DFT results

DFT-r2SCAN gives the (0 0 1) surface of InGa₂AlO₆ in C2/c, #15 (10.4 Å film) a surface energy of 1.50 J/m2. DFT-PBEsol gives the (10-10) surface of D019 Ni₃Sn (13.6 Å film) a surface energy of 1.59 J/m2. HSE12s predicts that the (1 0 0) surface of TiTa₂NbC₄ in I-4m2, #119 (11.0 Å film) (remark: doubtful: it includes the strain energy of another functional's geometry) has a surface energy of 1.83 J/m2. DFT-r2SCAN gives the (10-10) surface of TiPdIn in P-62m (4.4 Å film) (remark: doubtful) a surface energy of 1.41 J/m2. PET-OMat-S (machine-learned potential) gives the (0 1 0) surface of Sr₄Cu₂Al₃ in C2/m, #12 (8.0 Å film) a surface energy of 0.62 J/m2. DFT-PBEsol gives the (1 0 0) surface of Co₈Pt₃ in C2/m, #12 (3.9 Å film) a surface energy of 2.76 J/m2. DFT-HSE06 predicts that the (1 1 0) surface of Sr₄RhAg in C2/c, #15 (14.3 Å film) (remark: doubtful: it includes the strain energy of another functional's geometry) has a surface energy of 0.41 J/m2. WC predicts that the (1 1 0) surface of Mg₂IrZn₂ in C2/c, #15 (8.5 Å film) (remark: doubtful: it includes the strain energy of another functional's geometry) has a surface energy of 1.22 J/m2. DFT-HSE06 predicts that the (1 0 1) surface of MoSi2-type Au₂Al (12.4 Å film) (remark: doubtful: it includes the strain energy of another functional's geometry) has a surface energy of 1.20 J/m2. HISS gives the (1 1 0) surface of Mg₄Sc₅Al in P4/mmm, #123 (7.4 Å film) (remark: doubtful: it includes the strain energy of another functional's geometry) a surface energy of 1.26 J/m2. MS-B86bl predicts that the (0 1 0) surface of AgSn₅ in Cmmm, #65 (22.0 Å film) (remark: doubtful: it includes the strain energy of another functional's geometry) has a surface energy of 0.37 J/m2. DFT-r2SCAN predicts that the (1 1 0) surface of NbAu in P4/mmm, #123 (8.0 Å film) has a surface energy of 1.85 J/m2.